[r²SCAN] Ca₂Mg₁₇ (space group R3̄m, No. 166): magnetization M = 0.00 μ_B/atom
[r²SCAN] FeIrSi (space group Pnma, No. 62): magnetization M = 1.01 μ_B/atom
[GGA-PBE] NiIr (space group I4₁/amd, No. 141): magnetization M = 0.00 μ_B/atom
[GGA-PBEsol] Ra₂BaPoO₆ (space group Fm3̄m, No. 225): magnetization M = 0.00 μ_B/atom
[r²SCAN] ScCoGe₂ (space group Immm, No. 71): magnetization M = 0.00 μ_B/atom
[r²SCAN+U] Ca3Co3Fe2O12 (space group I41/acd): magnetization M = 0.15 μ_B/atom
[r²SCAN] Mg₂Ag (space group Imma, No. 74): magnetization M = 0.00 μ_B/atom
[r²SCAN+U] CuVO₂ (space group C2/c, No. 15): magnetization M = 0.00 μ_B/atom
[r²SCAN] PbSiO₃ (space group Pm3̄m, No. 221): magnetization M = 0.00 μ_B/atom
[GGA-PBE] LaNiTe (space group P63/mmc): magnetization M = 0.00 μ_B/atom
[r²SCAN+D4] Pt₃O₄F₄ (space group C2/m, No. 12): magnetization M = 0.00 μ_B/atom
[r²SCAN] V2SCl2 (space group R3m): magnetization M = 0.00 μ_B/atom
[HSEsol] cubic Li₃Bi: magnetization M = 0.00 μ_B/atom
[HSE06+D3] LiRuWO6 (space group Pbcn): magnetization M = 0.00 μ_B/atom
[r²SCAN+D4] N2S4O4 (space group P1): magnetization M = 0.00 μ_B/atom
[r²SCAN] Mg₂SiSe₄ (space group Pna2₁, No. 33): magnetization M = 0.00 μ_B/atom
[r²SCAN] NaClO4 (space group P-43m): magnetization M = 0.00 μ_B/atom
[r²SCAN] Sr₂ScO₄ (space group I4/mmm, No. 139): magnetization M = 0.14 μ_B/atom
[r²SCAN] Ac4Cu3TeO12 (space group P-1): magnetization M = 0.05 μ_B/atom
[r²SCAN] Li₃SrReN₃ (space group R3̄, No. 148): magnetization M = 0.00 μ_B/atom
[r²SCAN] CsNaS (space group P4/nmm, No. 129): magnetization M = 0.00 μ_B/atom
[r²SCAN] PbTiSiO5 (space group Fmmm): magnetization M = 0.00 μ_B/atom
[r²SCAN] EuMn2Sb2 (space group P-3m1) (remark: the magnetic order is undecided): magnetization M = 1.40 μ_B/atom
[r²SCAN] Th₆Ni₅Bi₅Sb₃ (space group P1, No. 1): magnetization M = 0.00 μ_B/atom
[HSE06] Be3(SO4)2Cl2 (space group I-4): magnetization M = 0.00 μ_B/atom
[r²SCAN] Ca₂RhRuO₆ (space group C2/m, No. 12): magnetization M = 0.10 μ_B/atom
[r²SCAN+rVV10] Cd3Sb2 (space group P-1): magnetization M = 0.00 μ_B/atom
[GGA-PBE] ThB₁₂ (space group Fm3̄m, No. 225): magnetization M = 0.00 μ_B/atom
[r²SCAN+D4] AgHg₂Xe₂I₅ (space group P1, No. 1): magnetization M = 0.00 μ_B/atom
[r²SCAN+U] CoThI₅Br (space group P1, No. 1) (remark: the magnetic order is undecided): magnetization M = 0.00 μ_B/atom
[r²SCAN] Li₂CoMn₃O₈ (space group R3m, No. 160): magnetization M = 0.43 μ_B/atom
[PBE0] CrF2 (space group P21/c): magnetization M = 0.00 μ_B/atom